DFT results

[r2SCAN] Al2ScZr (Amm2, orthorhombic): field gradient Vzz (Sc) = -2.85 ×10²¹ V/m², field gradient's asymmetry (Sc) = 0.37, quadrupole coupling size (Sc) = 15.2 MHz, highest NQR line (Sc) = 3.21 MHz, field gradient Vzz (Zr) = -5.57 ×10²¹ V/m², field gradient's asymmetry (Zr) = 0.93